Simulation summary

r2SCAN run on intermetallic MgPtZn2 (I4/mmm, no. 139) finished: absorption of a small sphere in water (400 to 700 nm) = 14 μm²/μm³, absorption of a small sphere in water (700 to 1350 nm) = 6.6 μm²/μm³
r2SCAN run on intermetallic ZrTiMn (Imma, no. 74) finished: absorption of a small sphere in water (400 to 700 nm) = 15 μm²/μm³, absorption of a small sphere in water (700 to 1350 nm) = 5.2 μm²/μm³
r2SCAN run on Mg2Rh3Sb2 (R3m) finished: absorption of a small sphere in water (400 to 700 nm) = 21 μm²/μm³, absorption of a small sphere in water (700 to 1350 nm) = 5.6 μm²/μm³
r²SCAN+rVV10 run on lanthanum gallium antimonide (La2GaSb4) (P-4m2, no. 115) finished: absorption of a small sphere in water (400 to 700 nm) = 12 μm²/μm³, absorption of a small sphere in water (700 to 1350 nm) = 6.8 μm²/μm³
r2SCAN run on intermetallic Sc3Pd3Al2 (P63/mcm, no. 193) finished: absorption of a small sphere in water (400 to 700 nm) = 21 μm²/μm³, absorption of a small sphere in water (700 to 1350 nm) = 5.9 μm²/μm³
r2SCAN run on NiSbSe (P213) finished: absorption of a small sphere in water (400 to 700 nm) = 10 μm²/μm³, absorption of a small sphere in water (700 to 1350 nm) = 5.2 μm²/μm³
r2SCAN run on intermetallic Ca2Pd5Zn2Bi (P4/mbm, no. 127) finished: absorption of a small sphere in water (400 to 700 nm) = 19 μm²/μm³, absorption of a small sphere in water (700 to 1350 nm) = 4.1 μm²/μm³
r2SCAN run on CaScMg2Au4 (R-3m) finished: absorption of a small sphere in water (400 to 700 nm) = 33 μm²/μm³, absorption of a small sphere in water (700 to 1350 nm) = 2.3 μm²/μm³
r2SCAN run on intermetallic HfRuPtZn (F-43m, no. 216) finished: absorption of a small sphere in water (400 to 700 nm) = 13 μm²/μm³, absorption of a small sphere in water (700 to 1350 nm) = 4.3 μm²/μm³
r²SCAN+rVV10 run on mercury thallium bromide (Hg2TlBr) (Cmcm, no. 63) finished: absorption of a small sphere in water (400 to 700 nm) = 9.1 μm²/μm³, absorption of a small sphere in water (700 to 1350 nm) = 0.59 μm²/μm³
r2SCAN run on intermetallic Ni3Pt (C2/m, no. 12) finished: absorption of a small sphere in water (400 to 700 nm) = 14 μm²/μm³, absorption of a small sphere in water (700 to 1350 nm) = 3.3 μm²/μm³
r²SCAN+rVV10 run on Sr6IrPd (C2/m) finished: absorption of a small sphere in water (400 to 700 nm) = 41 μm²/μm³, absorption of a small sphere in water (700 to 1350 nm) = 8.8 μm²/μm³
r2SCAN run on YPd2Zn (P63/mmc) finished: absorption of a small sphere in water (400 to 700 nm) = 24 μm²/μm³, absorption of a small sphere in water (700 to 1350 nm) = 5.3 μm²/μm³
r²SCAN+U run on cesium nickel fluoride (CsNi2F6) (Fd-3m, no. 227) finished: absorption of a small sphere in water (400 to 700 nm) = 5.8 μm²/μm³, absorption of a small sphere in water (700 to 1350 nm) = 23 μm²/μm³
r²SCAN+rVV10 run on ordered RuI2.5Br0.5 (Amm2, no. 38) finished: absorption of a small sphere in water (400 to 700 nm) = 13 μm²/μm³, absorption of a small sphere in water (700 to 1350 nm) = 2.0 μm²/μm³
r2SCAN run on Ti2PtGa2 (P4/mbm) finished: absorption of a small sphere in water (400 to 700 nm) = 12 μm²/μm³, absorption of a small sphere in water (700 to 1350 nm) = 4.4 μm²/μm³
r2SCAN run on intermetallic ScRuIrGa (Pmmm, no. 47) finished: absorption of a small sphere in water (400 to 700 nm) = 12 μm²/μm³, absorption of a small sphere in water (700 to 1350 nm) = 8.7 μm²/μm³
r2SCAN run on yttrium nickel palladium silicide (YNiPdSi2) (I-4m2, no. 119) finished: absorption of a small sphere in water (400 to 700 nm) = 22 μm²/μm³, absorption of a small sphere in water (700 to 1350 nm) = 6.5 μm²/μm³
r2SCAN run on SrInGe (Pnma) finished: absorption of a small sphere in water (400 to 700 nm) = 12 μm²/μm³, absorption of a small sphere in water (700 to 1350 nm) = 4.8 μm²/μm³
r2SCAN run on intermetallic Sc3Ga2Al4 (C2/m, no. 12) finished: absorption of a small sphere in water (400 to 700 nm) = 13 μm²/μm³, absorption of a small sphere in water (700 to 1350 nm) = 4.7 μm²/μm³
r2SCAN run on intermetallic LaAgZn2 (Cmcm, no. 63) finished: absorption of a small sphere in water (400 to 700 nm) = 21 μm²/μm³, absorption of a small sphere in water (700 to 1350 nm) = 5.2 μm²/μm³
r2SCAN run on intermetallic La8CuGa2 (C2/m, no. 12) finished: absorption of a small sphere in water (400 to 700 nm) = 15 μm²/μm³, absorption of a small sphere in water (700 to 1350 nm) = 3.8 μm²/μm³
r2SCAN run on intermetallic NiPdIn2 (Fm-3m, no. 225) finished: absorption of a small sphere in water (400 to 700 nm) = 20 μm²/μm³, absorption of a small sphere in water (700 to 1350 nm) = 10 μm²/μm³
r2SCAN run on intermetallic Ba3Au3Zn8 (C2/m, no. 12) finished: absorption of a small sphere in water (400 to 700 nm) = 22 μm²/μm³, absorption of a small sphere in water (700 to 1350 nm) = 4.8 μm²/μm³
r2SCAN run on intermetallic BaMg2RuGa (P4/mmm, no. 123) finished: absorption of a small sphere in water (400 to 700 nm) = 15 μm²/μm³, absorption of a small sphere in water (700 to 1350 nm) = 12 μm²/μm³
r2SCAN run on Ca6Si2Bi (Immm, no. 71) finished: absorption of a small sphere in water (400 to 700 nm) = 14 μm²/μm³, absorption of a small sphere in water (700 to 1350 nm) = 4.5 μm²/μm³
r2SCAN run on face-centered cubic tin finished: absorption of a small sphere in water (400 to 700 nm) = 4.6 μm²/μm³, absorption of a small sphere in water (700 to 1350 nm) = 1.5 μm²/μm³
r2SCAN run on intermetallic Sr2Ag3AuZn4 (P-4m2, no. 115) finished: absorption of a small sphere in water (400 to 700 nm) = 21 μm²/μm³, absorption of a small sphere in water (700 to 1350 nm) = 3.4 μm²/μm³
r2SCAN run on intermetallic MgIn3 (P4/mmm, no. 123) finished: absorption of a small sphere in water (400 to 700 nm) = 3.9 μm²/μm³, absorption of a small sphere in water (700 to 1350 nm) = 0.95 μm²/μm³
r²SCAN+rVV10 run on barium indium gallium arsenide (Ba2InGa2As4) (C2/m, no. 12) finished: absorption of a small sphere in water (400 to 700 nm) = 7.7 μm²/μm³, absorption of a small sphere in water (700 to 1350 nm) = 5.7 μm²/μm³
r2SCAN run on intermetallic La2Rh2Zn15 (R-3m, no. 166) finished: absorption of a small sphere in water (400 to 700 nm) = 18 μm²/μm³, absorption of a small sphere in water (700 to 1350 nm) = 3.7 μm²/μm³
r²SCAN+rVV10 run on ordered SnTa0.5Nb0.5Te2 (P-6m2, no. 187) finished: absorption of a small sphere in water (400 to 700 nm) = 14 μm²/μm³, absorption of a small sphere in water (700 to 1350 nm) = 6.7 μm²/μm³